DFT results

RPBE on r2SCAN geometries gives Ni replacing Pt at the peak of the γ-surface path for a 1/6[11-2] displacement on (111) in platinum in Fm-3m, No. 225 (remark: not checked against measurements) a segregation energy at the site closest to the fault plane (negative = bound) of 0.057 eV and a minimum segregation energy among sites near the fault, negative if attractive of -0.019 eV.